DFT results

DFT-r2SCAN run on monoclinic sodium lithium rhenium oxide Na4LiReO6 (space group C2/m) finished: energy above the hull (EAH) = 14 meV/atom, crystal binding energy relative to isolated atoms = 4.48 eV/atom, crystallographic density D_x = 4.67 g cm⁻³, ΔH_f (incl. SOC) = -1.938 eV/atom